Calculated properties

Task: estimate the DFT-r2SCAN result for tetragonal silver tantalate.
Answer: conduction-band effective mass 0.46 m0